Calculated properties

[r2SCAN+U, scaled to measurement] Mg2TeS (I-42d), ion: Mn2+, site: Mg: Mn²⁺ emission energy (r2SCAN+U) = 2.288 eV
[r2SCAN+U, scaled to measurement] MgIn2S4 (Fd-3m): Mn²⁺ emission energy (r2SCAN+U) = 2.29 eV
[r2SCAN+U, scaled to measurement] thallium calcium bromide (TlCaBr3) (No. 63): Mn²⁺ emission energy (r2SCAN+U) = 2.12 eV
[r2SCAN+U, scaled to measurement] Be2CaN2 (No. 164): Mn²⁺ emission energy (r2SCAN+U) = 1.59 eV
[r2SCAN+U, scaled to measurement] SnCaSiO5 (No. 15): Mn²⁺ emission energy (r2SCAN+U) = 2.08 eV
[r2SCAN+U, scaled to measurement] Mg7Ba6F26 (No. 71): Mn²⁺ emission energy (r2SCAN+U) = 1.95 eV
[r2SCAN+U, scaled to measurement] Ca2TlCl5 (No. 14): Mn²⁺ emission energy (r2SCAN+U) = 2.06 eV
[r2SCAN+U, scaled to measurement] MgKBO3 (No. 198): Mn²⁺ emission energy (r2SCAN+U) = 1.95 eV
[r2SCAN+U, scaled to measurement] rubidium cadmium tribromide (RbCdBr3) (No. 62): Mn²⁺ emission energy (r2SCAN+U) = 1.98 eV
[r2SCAN+U, scaled to measurement] CaGeO3 perovskite (Pnma), ion: Mn2+, site: Ca (remark: relaxed in a mixed state, so perhaps too high): Mn²⁺ emission energy (r2SCAN+U) = 2.656 eV
[r2SCAN+U, scaled to measurement] PdCaTeO6 (No. 163) (remark: relaxed in a mixed state, so perhaps too high): Mn²⁺ emission energy (r2SCAN+U) = 2.52 eV
[r2SCAN+U, scaled to measurement] MgAg2SiS4 (No. 121): Mn²⁺ emission energy (r2SCAN+U) = 2.08 eV
[r2SCAN+U, scaled to measurement] SrCaMgB2O6 (No. 8): Mn²⁺ emission energy (r2SCAN+U) = 1.88 eV
[r2SCAN+U, scaled to measurement] CaAs2O6 (No. 162): Mn²⁺ emission energy (r2SCAN+U) = 2.39 eV
[r2SCAN+U, scaled to measurement] CaTlF3 (No. 160): Mn²⁺ emission energy (r2SCAN+U) = 2.14 eV
[r2SCAN+U, scaled to measurement] Mg5Se4S (Immm): Mn²⁺ emission energy (r2SCAN+U) = 1.93 eV